In5Rh2Ba (space group No. 71) by r²SCAN → minimum rhodium–indium bond distance d_min 2.57 Å, minimum barium–indium bond distance d_min 3.69 Å
CrAg2CsCl8 (space group No. 2) by r2SCAN+U+rVV10 → minimum chromium–chlorine bond distance d_min 2.35 Å, minimum silver–chlorine bond distance d_min 2.45 Å, minimum cesium–chlorine bond distance d_min 3.49 Å